Within r²SCAN, SrGeO3 (Pm-3m) is found to have an E_f of -2.4 eV atom⁻¹.